Ni(cyclo[CCHCHCHCH])(CH2CHCH2) adsorbed on Al/Ni-terminated NiAl(110) precovered with 0.6 Ni(Cp) per nm², 1.64 nm² cell
functional: rev-vdW-DF2
shortest bond from adsorbate Ni to surface Ni: 2.42 Å
smallest bond length between Ni of the adsorbate and Al of the surface: 2.72 Å
smallest bond length between C of the adsorbate and Ni of the surface: 2.02 Å
smallest bond length between C of the adsorbate and Al of the surface: 2.24 Å
maximum Ni-C bond length within the adsorbate: 2.11 Å
maximum C-C bond length within the adsorbate: 1.48 Å